DFT results

Task: estimate the vdW-DF2 result for monoclinic La3SrBa2N3O3 [#8].
Answer: energy of mixing ΔE_mix (reference states: BaLaNO and SrLaNO, both in space group R3m) 5.805 meV per atom